{"formula": "Co4 Nb1 W1", "sg": "No. 164", "xc": "hybrid DFT (HSE06)", "density of states within about 0.4 eV of the Fermi level [states/eV per atom]": 0.829}
{"formula": "In1 Sn3 Ti12", "sg": "No. 47", "xc": "HSE12", "density of states within about 0.4 eV of the Fermi level [states/eV per atom]": 1.037}
{"formula": "Al2 C4 Nb1 Ti5", "sg": "No. 156", "case": "neutral vacancy on the C sublattice (site 4 of 4), cell size N_atoms = 48", "xc": "hybrid DFT (HSE06)", "density of states within about 0.4 eV of the Fermi level [states/eV per atom]": 0.272}
{"formula": "A15 niobium stannide", "case": "vanadium incorporated on the Sn sublattice, 1 in every 8 substituted", "xc": "SCAN+rVV10", "density of states within about 0.4 eV of the Fermi level [states/eV per atom]": 1.008}
{"formula": "Ag1 Au1 Mg2", "sg": "No. 123", "xc": "hybrid DFT (HSE06)", "density of states within about 0.4 eV of the Fermi level [states/eV per atom]": 0.247}
{"formula": "Ba3SrMg8", "sg": "R3m", "case": "Sn substituting for Mg (site 4 of 4), 1 in 32", "xc": "DFT (PBEsol)", "density of states within about 0.4 eV of the Fermi level [states/eV per atom]": 0.827}
{"formula": "Heusler-type trimanganese silicide", "xc": "DFT (r2SCAN)", "remark": "doubtful: the run may have ended in a false, metastable or unconverged electronic or spin state", "density of states within about 0.4 eV of the Fermi level [states/eV per atom]": 0.610, "spin polarisation near the Fermi level [%]": -42.52, "largest spin moment on one atom [μB]": 1.653, "measured": "ordered moment 0.2 μB (Heusler type, for Mn, Mn II site, approximate)"}
{"formula": "Sc5PtPd2", "sg": "Fmmm", "case": "neutral Pd vacancy, 32-atom cell", "xc": "hybrid DFT (HSE06)", "density of states within about 0.4 eV of the Fermi level [states/eV per atom]": 0.794}
{"formula": "Al7 Cu2 Sc3", "sg": "No. 12", "xc": "hybrid DFT (HSE06)", "density of states within about 0.4 eV of the Fermi level [states/eV per atom]": 0.324}
{"formula": "MgTi2Sn", "sg": "P4/mmm", "case": "neutral Ti-on-Sn antisite, 32-atom cell", "xc": "DFT (PBEsol)", "density of states within about 0.4 eV of the Fermi level [states/eV per atom]": 1.065}
{"formula": "As7 P1 Te6", "sg": "No. 6", "xc": "rev-vdW-DF2", "density of states within about 0.4 eV of the Fermi level [states/eV per atom]": 0.223, "energy of mixing from Te3As4 and Te3P4 in the R-3m structure [meV/atom]": -0.678}
{"formula": "CoInAgCu2", "sg": "Cmcm", "xc": "DFT (r2SCAN)", "density of states within about 0.4 eV of the Fermi level [states/eV per atom]": 0.403, "spin polarisation near the Fermi level [%]": -27.31, "largest spin moment on one atom [μB]": 1.877}
{"formula": "Al1 In1 S2", "sg": "No. 12", "case": "I incorporated on the S sublattice (2-fold site), 1 in every 16 substituted", "xc": "DFT (r2SCAN)", "density of states within about 0.4 eV of the Fermi level [states/eV per atom]": 0.053}
{"formula": "Y3Se2", "sg": "P-3m1", "case": "Cl substituting for Se, 1 in 14", "xc": "hybrid DFT (HSE06)", "density of states within about 0.4 eV of the Fermi level [states/eV per atom]": 0.563}
{"formula": "Au1 Cu2 Pd4 Sn1", "sg": "No. 38", "xc": "DFT (PBEsol)", "density of states within about 0.4 eV of the Fermi level [states/eV per atom]": 0.364, "energy of mixing from Cu6AuSn and Pd6AuSn in the P-6m2 structure [meV/atom]": -85.37}
{"formula": "A15 Nb3Pt", "sg": "No. 223", "case": "Ni incorporated on the Pt sublattice, dopant: Ni, 25%", "xc": "hybrid DFT (HSE06)", "remark": "doubtful: the average over energy may be far from the value at the Fermi level itself, and can even change the other way", "density of states within about 0.4 eV of the Fermi level [states/eV per atom]": 0.799}